Simulation summary

Q: What does PET-OMAD-S (machine-learned potential) give for V5RhPt4 (space group P4/mmm)?
A: The cell volume per atom is 13.6 Å³/atom.